low-density a-InGaZnO4 (ρ = 5.53 g/cm³), H atom (neighbours Ga at 1.60 Å (which has 3 O), In at 2.15 Å (5 O); nearest O at 2.61 and 2.71 Å) at an O vacancy holding one H (charge +1; as H on metal; the missing O was bonded to 1 In and 2 Ga; nearest metals Ga at 1.7 Å, In at 2.2 Å, Ga at 2.5 Å, Zn at 3.0 Å and Ga at 3.5 Å)
functional: HSE06 on r²SCAN geometries
remark: such values missed their lab check, which had only other elements; a learned potential made the glass
C_Q (e²qQ/h) of ²H: 0.071 MHz
EFG asymmetry parameter η: 0.21